compound	symmetry	case	functional	remark	result
orthorhombic KLaTi2O6	No. 38	+2% (001) biaxial strain, out-of-plane dimension fixed	PBEsol+U	doubtful	energy relative to the unstrained structure 12.29 meV atom⁻¹; ⟨σ_∥⟩ (tension positive) 8.233 GPa
tungsten disulfide (WS2)	-	atomically thin sheet, biaxial strain ε_∥ = -0.5%	DFT-PBE	-	calculated minimum direct band gap 1.874 eV
monoclinic HfTiCl8	No. 3	-	DFT-r2SCAN	-	calculated E_g 2.66 eV
monoclinic CaMgNH	No. 5	-	DFT-PBEsol	doubtful: it includes the strain energy of another functional's geometry	E_form -0.73 eV/atom
rhombohedral Sb	R-3m	-0.5% biaxial strain in the (0001) plane	RPBE	doubtful: the k-mesh, or the interpolation on it, may be too coarse	DOS near E_F (about ±0.2 eV) 0.077 states/eV per atom
Ge3Sb4	I-43d	-	DFT-PBEsol	-	calculated E_g 0.00 eV
orthorhombic NbMoO5	No. 38	-0.75% (001) biaxial strain	DFT-PBEsol	-	cell volume per atom 13.3 A^3/atom
rhombohedral MgLu4Pd2Zn	No. 166	-	MACE-MPA-0 (machine-learned potential)	-	wavenumber of the lowest-lying optical phonon at the Brillouin zone centre (negative if imaginary) 46.24 cm-1
rhombohedral Ni4GeSi3	No. 146	-	PET-OMat-S (machine-learned potential)	-	wavenumber of the lowest-lying optical phonon at the Brillouin zone centre (negative if imaginary) 105.5 cm-1
monoclinic Mo4S4Se3Te	No. 6	-	rev-vdW-DF2	-	directional harmonic mean hole mass ⟨1/m_h*⟩⁻¹ 1.005 m₀
tetragonal HgBa2CoO4	No. 123	+1.5% [100] uniaxial strain	DFT-PBEsol	-	cell volume per atom 17.6 A^3/atom
triclinic Na5H7Se4O18	No. 2	+2.4% (010) biaxial strain	DFT-r2SCAN	-	energy relative to the unstrained structure 2.027 meV atom⁻¹; ⟨σ_∥⟩ (tension positive) 1.378 GPa